Simulation summary

AlCl₃ adsorbed on hydroxylated monoclinic ZrO₂(001) with 7.5 × 10¹⁴ bridging OH per cm², adsorbed without dissociation, 0.93/nm² by r²SCAN+rVV10 => shortest bond length between an Cl atom of the adsorbate and an Zr atom of the surface 2.67 Å, shortest bond length between an Al atom of the adsorbate and an O atom of the surface 1.90 Å, closest H···Cl hydrogen-bonding contact, surface O-H as donor 2.24 Å, largest change in aluminum-chlorine bond length on adsorption 0.367 Å